| Compound | Symmetry | Functional | Volume [A^3/atom] |
|---|---|---|---|
| Cd7Sn | P4/mmm | PBE | 22.7 |